transition-state theory on rev-vdW-DF2//r²SCAN+rVV10 (no better than guessing on published processes) gives the initial uptake of HfCl4 after the inhibitor hexafluoroacetylacetone (enol) (100 Pa; a layer with a one-molecule gap in each cell wherever it stays) on clean W(110) compared with amorphous SiO2 with an OH density of 4.1 nm⁻² (precursor pressure of 10 Pa) (remark: this method missed its lab check on sticking probabilities; first steps on ideal surfaces, not a film's selectivity; one patch of a glass that a learned potential made; the slab has a lower form; this approach missed its lab check on selectivity; uptake on W(110) may be too high) a log10 of the uptake rate on W(110) over that on SiO2 (150 °C) of 0.1, a log10 of the uptake rate on W(110) over that on SiO2 (250 °C) of 0.4 and a log10 of the uptake rate on W(110) over that on SiO2 (350 °C) of 0.7.